formula; space group; case; functional; remark; surface energy [J/m2]
La-Zn-In compound LaZn2In; Pmma; (0 0 1)-oriented surface, slab thickness = 7.7 Å; HSE06; doubtful: it includes the strain energy of another functional's geometry; 0.7
Ru-Al compound RuAl2; I4/mmm; (0 0 1)-oriented surface, slab thickness = 16.8 Å; r2SCAN; -; 1.8
RbCl3; P-1; (100) surface, 11.0 Å film; PET-OMat-S (machine-learned potential); -; 0.1
uranium chromium oxide (UCrO4); P2_1/c; (0 0 1)-oriented surface, slab thickness = 10.7 Å; HSE06; doubtful: it includes the strain energy of another functional's geometry; 1.0